First-principles data

formula	symmetry	case	functional	remark	E_rel (reference: P-3m1 ordering, 10% unlike pairs) [meV per atom]
ZrNbCAs	P-3m1	P-3m1 chemical order, 15% hetero-pairs	PBEsol	doubtful	29.35